Computed values

We ran B3LYP-D4/C-PCM with no outer waters on the uncharged aqueous species [Ge(C$_{3}$H$_{2}$O$_{4}$)(H$_{2}$O)] (trigonal pyramidal, singlet, ligand bound by 2 carboxyl O; ligand, in any protonation state: malonate) and found that its highest harmonic wavenumber is 3780 cm-1.
When the uncharged aqueous species [Pd(C$_{2}$H$_{3}$O$_{2}$)(OH)(H$_{2}$O)$_{2}$] (square planar, singlet, ligand bound by 1 carboxyl O; ligand, in any protonation state: acetate) is calculated with B3LYP-D4/C-PCM with no outer waters, the highest harmonic wavenumber is 3792 cm-1.
When [Fe(C$_{4}$H$_{2}$O$_{4}$)(H$_{2}$O)$_{4}$]⁺ dissolved in water (octahedral, sextet, ligand bound by 2 carboxyl O; ligand, in any protonation state: maleate) is calculated with B3LYP-D4/C-PCM with no outer waters, the highest harmonic wavenumber is 3811 cm-1.
We ran B3LYP-D4/C-PCM with no outer waters on [Zn(C$_{6}$H$_{5}$N$_{3}$)$_{2}$(H$_{2}$O)$_{4}$]2+ in water (octahedral, singlet, ligand bound by 2 ring N, protonated at ring N ×2; ligand, in any protonation state: benzotriazole) and found that its highest harmonic wavenumber is 3829 cm-1.
We ran B3LYP-D4/C-PCM with no outer waters on [Ce(C$_{2}$H$_{3}$O$_{2}$)(OH)(H$_{2}$O)$_{6}$]2+ in water (tricapped trigonal prismatic, singlet, ligand bound by 2 carboxyl O; ligand, in any protonation state: acetate) and found that its highest harmonic wavenumber is 3830 cm-1.
When the uncharged aqueous species [Mg(C$_{5}$H$_{7}$O$_{2}$)(OH)(H$_{2}$O)$_{3}$] (octahedral, singlet, ligand bound by 2 carbonyl O; ligand, in any protonation state: acetylacetonate) is calculated with B3LYP-D4/C-PCM with no outer waters, the highest harmonic wavenumber is 3842 cm-1.
When the uncharged aqueous species [VF(OH)$_{2}$(H$_{2}$O)$_{3}$] (six-coordinate octahedral, total spin 1) is calculated with B3LYP-D4/C-PCM with no outer waters, the highest harmonic wavenumber is 3837 cm-1.